[PET-OMAD-S (machine-learned potential)] MgS2Te2Zn3 in Amm2: volume = 24.3 Å³ per atom